Relaxed structures from a DFT study of In on Ga's site at the P core of the 30° Shockley partial in GaP (F-43m)

They can include metastable forms and reference structures, such as a clean host or a free molecule. Learned potentials proposed many of the starting structures, and made any amorphous part.

The defect in the dipole's cell (Ga287InP288, charge +2), relaxed in r2SCAN:
576
Lattice="20.6184 -18.908 0.9328 19.5518 18.908 -0.8187 0 0 15.4207" pbc="T T T"
P 12.014 9.04 -0.342
Ga 27.62 9.827 -0.271
P 16.535 5.895 -0.172
Ga 25.434 6.682 -0.191
P 18.738 9.034 -0.157
P 25.409 9.034 -0.197
Ga 14.259 9.816 -0.225
Ga 20.964 9.815 -0.151
P 14.283 12.186 -0.206
P 21.073 2.743 -0.055
Ga 16.612 3.538 -0.11
Ga 23.282 3.536 -0.08
P 23.222 5.891 -0.136
Ga 18.763 6.675 -0.14
P 20.965 12.174 -0.122
Ga 16.526 12.965 -0.132
Ga 23.185 12.956 -0.147
P 16.585 15.331 -0.053
P 23.203 15.313 -0.079
Ga 18.831 16.131 -0.026
P 12.481 -0.468 0.133
P 18.977 -0.399 0.076
Ga 14.63 0.391 0.058
Ga 21.191 0.387 0.064
Ga 25.837 -2.755 0.245
Ga 12.501 -2.826 0.273
P 28.164 -6.668 0.389
Ga 10.315 -6.058 0.45
P 30.422 -3.463 0.392
Ga 30.405 -5.86 0.483
P 10.346 -3.745 0.457
P 8.07 -6.742 0.572
Ga 5.856 -2.804 0.68
Ga 32.696 -2.78 0.778
P 5.888 -0.431 0.802
Ga 3.745 0.42 0.916
P 32.963 -0.405 1.097
P 39.626 -0.407 1.056
Ga 37.428 0.404 1.108
P 4.029 2.771 1.133
Ga 6.288 3.544 1.187
P 6.379 5.907 1.311
Ga 33.221 3.644 1.393
Ga 30.982 0.643 1.508
P 11.046 2.65 1.527
P 33.212 5.977 1.458
Ga 8.629 6.687 1.484
P 9.203 -0.598 1.616
P 30.994 2.923 1.592
Ga 28.76 6.727 1.621
P 28.748 9.069 1.638
Ga 10.893 9.851 1.559
Ga 13.237 3.525 1.722
P 13.162 5.89 1.662
P 26.558 5.913 1.733
Ga 15.4 6.675 1.741
P 15.386 9.039 1.716
Ga 24.296 9.815 1.738
P 17.729 2.746 1.847
Ga 26.594 3.562 1.775
P 19.883 5.889 1.797
Ga 22.103 6.675 1.789
P 22.077 9.031 1.774
Ga 17.621 9.818 1.767
P 17.635 12.182 1.796
P 24.292 12.169 1.763
Ga 19.866 12.967 1.816
P 24.404 2.748 1.854
Ga 19.948 3.533 1.859
P 19.915 15.329 1.892
Ga 22.143 16.127 1.877
P 15.655 -0.402 2.04
P 22.343 -0.402 1.994
P 28.994 -0.385 1.982
Ga 11.315 0.346 1.981
Ga 17.865 0.392 2
Ga 24.552 0.394 1.969
P 18.01 -16.138 2.105
Ga 20.238 -15.339 2.077
P 20.242 -3.541 2.115
Ga 15.781 -2.759 2.137
Ga 22.464 -2.76 2.121
P 20.298 -12.98 2.157
Ga 15.883 -12.166 2.208
Ga 22.532 -12.195 2.169
P 15.874 -9.817 2.239
P 22.553 -9.832 2.201
Ga 24.789 -9.053 2.247
Ga 18.097 -9.037 2.199
P 18.073 -6.681 2.187
P 24.785 -6.685 2.225
Ga 20.297 -5.9 2.175
P 13.577 -3.566 2.224
P 26.992 -3.529 2.214
Ga 13.616 -5.922 2.262
Ga 27.021 -5.902 2.296
Ga 9.187 -2.888 2.306
Ga 29.236 -2.752 2.27
P 29.271 -9.846 2.384
Ga 11.42 -9.069 2.367
P 11.406 -6.724 2.397
P 31.529 -6.672 2.447
Ga 6.955 -5.961 2.51
Ga 33.782 -5.926 2.644
P 6.971 -3.611 2.558
Ga 7.168 0.358 2.618
P 33.826 -3.551 2.718
Ga 36.092 -2.78 2.81
P 2.724 -0.411 2.854
Ga 0.53 0.404 2.906
P 36.265 -0.407 3.007
Ga 34.094 0.456 3.066
P 7.357 2.669 3.108
P 34.249 2.804 3.307
Ga 32.107 6.728 3.414
In 9.766 3.424 3.52
Ga 29.847 3.651 3.548
P 9.772 5.961 3.456
P 29.878 5.979 3.54
P 12.026 9.062 3.516
Ga 12.03 6.689 3.563
Ga 14.265 9.835 3.631
Ga 27.63 9.837 3.576
P 14.355 2.739 3.709
P 27.697 2.784 3.719
P 16.528 5.888 3.685
P 23.226 5.894 3.715
Ga 18.759 6.672 3.717
Ga 25.436 6.691 3.664
P 18.739 9.032 3.698
P 25.415 9.043 3.656
Ga 20.966 9.817 3.705
P 14.28 12.204 3.652
P 20.977 12.179 3.732
Ga 16.523 12.973 3.723
Ga 23.201 12.966 3.707
P 21.076 2.744 3.795
Ga 16.591 3.527 3.754
Ga 23.282 3.539 3.773
P 16.57 15.337 3.803
P 23.251 15.329 3.775
Ga 18.813 16.13 3.829
P 19.009 -0.403 3.919
P 25.66 -0.405 3.929
Ga 14.478 0.388 3.938
Ga 21.212 0.389 3.904
Ga 27.836 0.445 3.882
P 21.325 -16.138 4
Ga 23.565 -15.342 4.014
Ga 19.118 -2.759 4.032
P 12.235 -0.423 4.043
Ga 16.929 -15.327 4.05
P 16.966 -12.971 4.124
P 23.638 -12.982 4.1
Ga 19.194 -12.186 4.093
P 19.204 -9.827 4.124
Ga 21.433 -9.046 4.125
P 21.417 -6.685 4.111
Ga 16.957 -5.906 4.116
Ga 23.648 -5.908 4.138
P 16.905 -3.549 4.06
P 23.599 -3.545 4.071
Ga 12.442 -2.775 4.137
Ga 25.829 -2.764 4.11
Ga 25.881 -12.205 4.165
P 25.912 -9.837 4.189
Ga 14.763 -9.049 4.179
P 14.741 -6.698 4.173
P 12.547 -9.844 4.262
Ga 28.154 -9.055 4.297
P 28.163 -6.675 4.253
Ga 10.26 -5.899 4.312
Ga 30.406 -5.875 4.348
P 10.221 -3.511 4.324
P 30.423 -3.477 4.27
P 8.062 -6.72 4.424
Ga 5.931 -2.802 4.538
Ga 32.694 -2.772 4.646
P 6.173 -0.439 4.637
Ga 3.931 0.391 4.747
P 39.554 -0.407 4.911
P 32.937 -0.395 4.969
Ga 37.358 0.409 4.97
P 4.058 2.754 5.005
Ga 6.306 3.525 5.065
P 6.392 5.894 5.159
Ga 33.21 3.641 5.276
P 33.207 5.975 5.33
Ga 8.633 6.687 5.363
Ga 10.894 9.851 5.421
Ga 30.959 0.643 5.456
P 30.981 2.925 5.474
P 13.153 5.875 5.521
Ga 28.752 6.733 5.485
P 28.745 9.074 5.487
P 11.023 2.627 5.626
Ga 13.238 3.505 5.628
P 26.551 5.917 5.588
Ga 15.394 6.668 5.596
Ga 22.105 6.672 5.643
P 15.383 9.034 5.568
P 22.076 9.028 5.629
Ga 17.62 9.816 5.621
Ga 24.295 9.81 5.594
P 17.636 12.18 5.646
P 24.288 12.163 5.624
P 17.733 2.746 5.699
P 24.391 2.748 5.709
Ga 19.952 3.531 5.711
Ga 26.578 3.567 5.651
P 19.885 5.888 5.65
Ga 19.868 12.967 5.666
P 19.918 15.33 5.735
Ga 22.147 16.132 5.717
P 15.677 -0.408 5.836
Ga 17.88 0.391 5.821
Ga 24.51 0.393 5.832
Ga 20.226 -15.338 5.937
P 22.312 -0.407 5.851
P 28.967 -0.394 5.853
P 17.993 -16.137 5.966
P 20.291 -12.979 6.014
Ga 22.524 -12.192 6.027
P 18.069 -6.683 6.048
Ga 20.292 -5.903 6.033
P 13.578 -3.57 6.044
P 20.235 -3.545 5.974
Ga 15.782 -2.765 5.976
Ga 22.455 -2.764 5.979
Ga 15.879 -12.168 6.07
P 15.871 -9.819 6.101
P 22.549 -9.831 6.057
Ga 24.786 -9.054 6.106
Ga 18.094 -9.039 6.058
P 24.781 -6.688 6.083
Ga 13.619 -5.926 6.101
P 26.983 -3.534 6.076
Ga 29.227 -2.759 6.144
Ga 11.205 0.323 6.078
Ga 11.42 -9.074 6.189
P 11.408 -6.729 6.187
Ga 27.017 -5.905 6.158
P 29.271 -9.846 6.26
P 31.529 -6.674 6.312
Ga 6.951 -5.976 6.377
Ga 9.159 -2.894 6.376
Ga 33.777 -5.912 6.506
P 6.951 -3.632 6.454
P 33.815 -3.536 6.591
P 2.747 -0.404 6.642
Ga 36.082 -2.772 6.671
Ga 0.544 0.404 6.708
Ga 7.089 0.404 6.678
P 36.229 -0.401 6.882
Ga 34.036 0.443 7.007
P 7.466 2.734 6.998
P 9.161 -0.605 7.065
P 34.234 2.797 7.183
P 9.766 5.843 7.317
Ga 32.09 6.746 7.282
Ga 9.765 3.457 7.387
Ga 29.847 3.647 7.445
P 29.867 5.983 7.397
Ga 12.011 6.659 7.421
P 12.015 9.039 7.371
Ga 27.621 9.826 7.432
P 16.537 5.895 7.539
Ga 25.432 6.683 7.527
P 25.409 9.034 7.512
Ga 14.258 9.82 7.483
P 14.282 12.192 7.501
P 14.401 2.737 7.58
P 27.689 2.781 7.571
Ga 16.617 3.539 7.615
Ga 23.278 3.534 7.636
P 23.221 5.89 7.573
Ga 18.765 6.676 7.571
P 18.74 9.034 7.553
Ga 20.966 9.816 7.56
P 20.967 12.175 7.587
Ga 16.526 12.968 7.574
Ga 23.188 12.958 7.563
P 16.584 15.332 7.648
P 23.21 15.317 7.631
Ga 27.795 0.434 7.737
P 21.07 2.742 7.654
Ga 18.829 16.132 7.678
P 21.326 -16.14 7.849
P 18.974 -0.401 7.781
P 25.621 -0.405 7.769
Ga 14.64 0.39 7.775
Ga 21.186 0.385 7.767
Ga 16.912 -15.333 7.914
Ga 23.563 -15.344 7.866
P 23.64 -12.984 7.949
P 23.59 -3.55 7.925
P 16.889 -3.543 7.917
Ga 19.105 -2.757 7.888
P 12.491 -0.466 7.879
P 16.962 -12.976 7.983
Ga 19.189 -12.19 7.951
Ga 25.887 -12.215 8.015
P 19.202 -9.831 7.98
P 25.913 -9.844 8.043
Ga 14.752 -9.041 8.037
Ga 21.431 -9.049 7.982
P 14.726 -6.688 8.031
P 21.414 -6.689 7.966
Ga 16.946 -5.901 7.973
Ga 23.643 -5.911 7.995
Ga 12.502 -2.826 7.998
Ga 25.814 -2.76 7.967
P 12.527 -9.814 8.12
P 28.161 -6.672 8.114
P 30.425 -3.469 8.133
Ga 28.151 -9.049 8.161
Ga 10.317 -6.061 8.16
Ga 30.403 -5.862 8.207
P 10.348 -3.749 8.168
P 8.071 -6.743 8.278
Ga 5.863 -2.793 8.393
Ga 32.693 -2.71 8.523
P 5.905 -0.416 8.524
Ga 3.756 0.421 8.625
P 39.617 -0.406 8.747
Ga 37.416 0.403 8.799
P 32.843 -0.351 8.893
P 4.057 2.769 8.855
Ga 6.331 3.537 8.919
P 6.384 5.9 9.025
Ga 33.16 3.624 9.145
P 33.202 5.965 9.182
Ga 8.639 6.654 9.211
P 9.213 -0.608 9.329
P 30.951 2.896 9.331
Ga 28.747 6.749 9.337
P 28.743 9.086 9.345
Ga 10.892 9.846 9.275
P 10.992 2.69 9.36
P 13.163 5.887 9.373
P 26.554 5.911 9.446
P 15.385 9.037 9.423
Ga 24.297 9.815 9.45
Ga 13.221 3.525 9.455
Ga 26.596 3.556 9.518
P 19.886 5.889 9.508
Ga 15.401 6.674 9.45
Ga 22.106 6.674 9.501
P 22.079 9.031 9.485
Ga 17.621 9.818 9.476
P 17.635 12.181 9.503
P 24.293 12.17 9.474
Ga 19.866 12.968 9.524
P 28.88 -0.395 9.646
P 17.738 2.745 9.565
P 24.399 2.749 9.568
Ga 19.955 3.532 9.574
P 19.915 15.33 9.597
Ga 22.143 16.129 9.584
P 22.315 -0.407 9.705
Ga 11.306 0.364 9.716
Ga 17.875 0.39 9.714
Ga 24.512 0.393 9.688
P 18.003 -16.141 9.816
Ga 20.23 -15.341 9.79
P 20.234 -3.546 9.824
Ga 15.785 -2.761 9.849
Ga 22.453 -2.764 9.833
P 15.665 -0.403 9.755
P 20.295 -12.982 9.867
Ga 15.869 -12.172 9.925
Ga 22.528 -12.197 9.881
P 15.87 -9.822 9.95
P 22.548 -9.836 9.912
Ga 18.092 -9.041 9.91
P 18.069 -6.685 9.897
P 24.775 -6.694 9.937
Ga 20.291 -5.904 9.885
P 13.582 -3.57 9.94
P 26.966 -3.541 9.929
Ga 30.93 0.636 9.945
Ga 24.783 -9.059 9.959
Ga 13.618 -5.925 9.975
Ga 27.007 -5.905 10.013
Ga 9.19 -2.895 10.019
Ga 29.193 -2.724 9.976
P 29.277 -9.87 10.107
Ga 11.419 -9.066 10.081
P 11.407 -6.722 10.109
P 31.532 -6.678 10.163
Ga 6.956 -5.963 10.219
P 6.973 -3.612 10.268
Ga 7.208 0.387 10.336
Ga 33.783 -5.921 10.352
P 33.838 -3.553 10.426
Ga 36.104 -2.78 10.518
P 2.726 -0.41 10.555
Ga 0.531 0.404 10.603
P 36.328 -0.418 10.711
Ga 34.145 0.377 10.787
P 7.497 2.706 10.837
P 34.248 2.761 11.016
Ga 32.097 6.736 11.129
Ga 9.78 3.438 11.197
P 9.773 5.829 11.171
P 12.014 9.035 11.226
Ga 29.878 3.71 11.269
P 29.86 6.028 11.254
Ga 12.012 6.654 11.275
Ga 14.257 9.816 11.339
Ga 27.628 9.842 11.29
P 14.358 2.738 11.421
P 27.728 2.764 11.427
P 16.529 5.888 11.395
P 23.228 5.894 11.429
Ga 18.76 6.672 11.427
Ga 25.439 6.691 11.378
P 18.739 9.034 11.408
P 25.415 9.045 11.368
Ga 20.967 9.819 11.415
P 14.28 12.186 11.356
P 20.977 12.182 11.442
Ga 16.522 12.963 11.433
Ga 23.202 12.97 11.417
P 21.083 2.744 11.511
Ga 16.594 3.528 11.467
Ga 23.288 3.537 11.49
P 16.577 15.327 11.511
P 23.252 15.334 11.484
Ga 18.816 16.126 11.537
P 19.014 -0.404 11.637
P 25.61 -0.404 11.643
Ga 14.482 0.387 11.649
Ga 21.216 0.389 11.627
Ga 27.797 0.386 11.585
P 21.331 -16.138 11.706
Ga 23.573 -15.342 11.722
Ga 19.12 -2.76 11.746
Ga 16.905 -15.337 11.759
P 16.964 -12.977 11.833
P 23.64 -12.982 11.81
Ga 19.189 -12.189 11.802
P 19.2 -9.829 11.834
Ga 21.428 -9.047 11.835
P 21.411 -6.688 11.822
Ga 16.959 -5.906 11.828
Ga 23.641 -5.911 11.849
P 23.587 -3.551 11.782
P 16.909 -3.55 11.772
Ga 25.809 -2.756 11.82
P 12.237 -0.423 11.757
Ga 25.884 -12.205 11.876
P 25.914 -9.837 11.898
Ga 14.765 -9.048 11.891
P 14.745 -6.7 11.884
Ga 12.444 -2.776 11.85
P 12.549 -9.836 11.974
Ga 28.158 -9.055 12.007
P 28.169 -6.673 11.96
Ga 10.261 -5.898 12.024
P 10.223 -3.51 12.038
P 30.439 -3.451 11.961
P 8.062 -6.716 12.135
Ga 30.409 -5.847 12.05
Ga 5.933 -2.794 12.243
P 6.176 -0.426 12.337
Ga 32.731 -2.746 12.355
Ga 31.014 0.631 12.444
Ga 3.929 0.395 12.452
P 39.585 -0.412 12.618
P 33.065 -0.414 12.73
Ga 37.399 0.404 12.67
P 4.083 2.757 12.702
Ga 6.343 3.526 12.761
P 6.392 5.894 12.87
Ga 33.193 3.63 12.963
P 33.215 5.969 13.032
P 31 2.877 13.135
Ga 8.642 6.655 13.059
Ga 10.892 9.848 13.126
P 10.946 2.666 13.205
P 13.151 5.871 13.232
Ga 28.748 6.751 13.199
P 28.743 9.088 13.206
Ga 13.198 3.501 13.313
Ga 26.602 3.556 13.336
P 26.556 5.912 13.3
Ga 15.393 6.664 13.306
P 15.381 9.03 13.279
P 22.077 9.03 13.34
Ga 17.618 9.814 13.332
Ga 24.295 9.812 13.304
P 24.287 12.165 13.334
P 17.74 2.745 13.407
P 24.405 2.75 13.425
Ga 19.956 3.533 13.422
P 19.886 5.889 13.362
Ga 22.106 6.674 13.353
P 17.635 12.178 13.358
Ga 19.867 12.966 13.377
P 19.917 15.329 13.448
Ga 22.146 16.133 13.427
P 15.68 -0.408 13.548
P 29.084 -0.339 13.483
Ga 17.883 0.39 13.535
Ga 20.226 -15.336 13.639
P 22.321 -0.404 13.58
Ga 24.522 0.394 13.559
P 18 -16.138 13.666
P 20.294 -12.977 13.721
Ga 22.526 -12.187 13.734
Ga 20.294 -5.901 13.745
P 20.238 -3.543 13.688
Ga 15.786 -2.765 13.686
Ga 22.458 -2.762 13.693
Ga 15.879 -12.168 13.775
P 15.875 -9.818 13.811
P 22.551 -9.827 13.765
Ga 18.096 -9.037 13.768
Ga 24.787 -9.048 13.812
P 18.071 -6.682 13.76
P 24.785 -6.682 13.789
Ga 13.622 -5.929 13.81
P 13.584 -3.576 13.751
P 26.995 -3.52 13.771
Ga 29.228 -2.688 13.805
Ga 11.177 0.358 13.759
Ga 11.42 -9.068 13.899
P 11.409 -6.725 13.899
Ga 27.021 -5.89 13.856
P 29.278 -9.869 13.957
P 31.531 -6.674 14.012
Ga 6.95 -5.974 14.088
Ga 9.158 -2.888 14.087
Ga 33.784 -5.932 14.211
P 6.95 -3.629 14.162
P 33.839 -3.564 14.287
Ga 36.101 -2.779 14.381
P 2.747 -0.404 14.351
Ga 0.546 0.404 14.423
Ga 7.077 0.404 14.387
P 36.313 -0.413 14.598
Ga 34.144 0.436 14.64
P 7.454 2.733 14.714
P 9.152 -0.597 14.773
P 34.26 2.792 14.864
Ga 9.755 3.458 15.035
P 9.764 5.844 15.029
Ga 32.099 6.75 14.971
Ga 29.882 3.637 15.06
P 29.881 5.976 15.098
Ga 12.009 6.659 15.13
P 14.395 2.737 15.261
P 27.72 2.785 15.274
Ga 27.895 0.439 15.37
P 25.699 -0.395 15.484
P 21.326 -16.139 15.55
Ga 16.928 -15.329 15.615
Ga 23.563 -15.342 15.558
P 16.891 -3.542 15.629
P 23.607 -3.541 15.636
Ga 19.107 -2.755 15.601
P 16.971 -12.972 15.688
P 23.64 -12.981 15.655
Ga 19.196 -12.186 15.658
Ga 25.886 -12.209 15.722
P 19.208 -9.827 15.69
P 25.914 -9.838 15.748
Ga 14.755 -9.04 15.745
Ga 21.436 -9.044 15.692
P 14.729 -6.687 15.742
P 21.422 -6.683 15.677
Ga 16.948 -5.899 15.684
Ga 23.653 -5.903 15.702
P 12.531 -9.811 15.827
Ga 28.153 -9.047 15.852
